First-principles data

Formula  Symmetry  System  Theory  Remark  avg. NN distance r_NN [Å]  Separation of the film's two opposite outermost atomic planes [Å]  Closest atom–atom distance [Å]
NaNpCO5  Pmn21  (100) surface, 4.9 Å film  PBEsol  -  1.594  6.982  1.244
cubic intermetallic MoPd12  Im-3  (001)-oriented surface, 7.3 Å thin film  r²SCAN  -  2.606  6.182  2.528
tetragonal ordered PdIn0.75Al0.25  P4/mmm  (110)-oriented surface, 11.1 Å thin film  r²SCAN  -  2.693  9.399  2.523
hexagonal Hf6AuAs2 (hafnium gold arsenide)  P-62m  (10-10)-oriented surface, 19.3 Å thin film  r²SCAN  -  2.771  17.70  2.687
tetragonal intermetallic Sc4TiIn5  P4/mmm  (110)-oriented surface, 4.4 Å thin film  r²SCAN  -  3.020  2.372  2.798
perovskite VGdO3  -  (001)-oriented surface, 7.9 Å thin film  PBEsol  not the ground state  2.005  6.934  1.892
Fe4Ge  I4/m  (110) surface, 8.7 Å film  PBEsol  -  2.400  7.775  2.346
orthorhombic intermetallic Sr3Mg2Au3Sn  Amm2  (110)-oriented surface, 8.2 Å thin film  r²SCAN  -  2.871  7.632  2.668